First-principles data

Compound & Symmetry & Theory & Remark & Mixing enthalpy with respect to R3m GeSi3 and R3m CSi3 [meV/atom] \\
\hline
GeCSi6 & Pm & PBE & doubtful: it includes the strain energy of another functional's geometry & 49.87 \\